HSE06 ΔSCF on r2SCAN+rVV10 geometries predicts that a surface Al atom (bonded to F and 3 O, and to C of the adsorbate; 1.4 Å below the adsorbate-free surface's top heavy atom) beside intact adsorbed AlMe3 on amorphous Al2O3 with 7.2 F per nm² (coverage 0.90 per nm²) (remark: its lab check passed, but had no case like this; one small patch, and a learned potential made the glass; the surface is metastable, as it has a lower form; partly dissociated, with a bond stretched by over 18%; its calibration, in a metal, may not carry over; at best metastable, as a reacted form is lower; a bond of the surface opens) has a core-level Al 2p3/2 binding energy (from the vacuum level of the adsorbate-free surface, calibrated to one measured line) of 81.10 eV.